crystal	space group	system	functional	remark	result
rhombohedral Al4C3	R-3m	-	r2SCAN+rVV10	-	lattice thermal conductivity in its best direction at 300 K by the Boltzmann equation in r2SCAN 29.50 W/(m K)
Ca2Ge3O8	C2/m, No. 12	-	r2SCAN+rVV10	-	lattice thermal conductivity in its best direction at 300 K by the Boltzmann equation in r2SCAN 11.37 W/(m K)
As5Ga4In	Imm2, No. 44	-	r2SCAN+rVV10	-	lattice thermal conductivity in its best direction at 300 K by the Boltzmann equation in r2SCAN 24.53 W/(m K)
CaBeO2	P212121	temperature: 300	r²SCAN	-	lattice thermal conductivity in its best direction at 300 K by the Boltzmann equation in r2SCAN 5.37 W/(m K); mean lattice thermal conductivity with one isotope of each element at 300 K by the Boltzmann equation in r2SCAN 5.04 W/(m K); share of the heat-carrying phonons' scattering that is by four-phonon collisions at 300 K by the Boltzmann equation in r2SCAN 3.7 %; free path beyond which half of the heat is carried at 300 K by the Boltzmann equation in r2SCAN 22.0 nm; lattice thermal conductivity along a at 300 K by the Boltzmann equation in r2SCAN 4.84 W/(m K); lattice thermal conductivity along b at 300 K by the Boltzmann equation in r2SCAN 5.37 W/(m K)
Cu2MgS4Si	I-42m, No. 121	-	r²SCAN	-	lattice thermal conductivity in its best direction at 300 K by the Boltzmann equation in r2SCAN 6.32 W/(m K)
CsGaS2-mC16	-	-	r²SCAN	-	lattice thermal conductivity in its best direction at 300 K by the Boltzmann equation in r2SCAN 3.55 W/(m K)
CuZn2GaTe4	I-42m	-	r²SCAN	-	lattice thermal conductivity in its best direction at 300 K by the Boltzmann equation in r2SCAN 12.21 W/(m K)
Cd4CsP3	P4/mmm, No. 123	-	r2SCAN+rVV10	-	lattice thermal conductivity in its best direction at 300 K by the Boltzmann equation in r2SCAN 1.79 W/(m K)
CaGeN	P-3m1	temperature: 300, grain: 20	r²SCAN	without scattering by electrons; metallic, and in good metals electrons carry most of the heat; the lattice part leaves out scattering by electrons, so may be too high	lattice thermal conductivity in its best direction at 300 K by the Boltzmann equation in r2SCAN 19.89 W/(m K); mean lattice thermal conductivity with one isotope of each element at 300 K by the Boltzmann equation in r2SCAN 16.28 W/(m K); lattice thermal conductivity along a at 300 K by the Boltzmann equation in r2SCAN 13.53 W/(m K); lattice thermal conductivity along b at 300 K by the Boltzmann equation in r2SCAN 13.53 W/(m K); lattice thermal conductivity along c at 300 K by the Boltzmann equation in r2SCAN 19.89 W/(m K)
GaO3Sc	P63cm, No. 185	-	r²SCAN	-	lattice thermal conductivity in its best direction at 300 K by the Boltzmann equation in r2SCAN 13.40 W/(m K); rise in the lattice thermal conductivity in r2SCAN at 300 K with one isotope of each element 1.89 %
CaCd2Te3	Cc	-	r2SCAN+rVV10	-	lattice thermal conductivity in its best direction at 300 K by the Boltzmann equation in r2SCAN 0.94 W/(m K)
AsGe2Mg2P3	C2, No. 5	-	r2SCAN+rVV10	-	lattice thermal conductivity in its best direction at 300 K by the Boltzmann equation in r2SCAN 17.90 W/(m K)